1. (101)-oriented alpha-cristobalite SiO₂ with a silanol number of 4.9 OH/nm2 (all single silanols), reaction B-O-H* + GaMe3 → B-O-GaMe2* + CH4 (next cycle's ligand exchange; following O-H* + BCl3 → O-BCl2* + HCl and then O-BCl2* + H2O → O-BCl(OH)* + HCl and then O-BCl(OH)* + H2O → O-B(OH)2* + HCl; the grafted B is bonded to one O of the surface), 1.63 nm² cell: r²SCAN+rVV10 d_Ga–O (newly formed bond, final state) 1.90 Å